Computed values

With AM05, we obtain for monoclinic BiMnCaSrO6 in #8 (remark: doubtful: it includes the strain energy of another functional's geometry) a mixing enthalpy with respect to C2/m Ca2MnBiO6 and C2/m Sr2MnBiO6 of 5.245 meV/atom.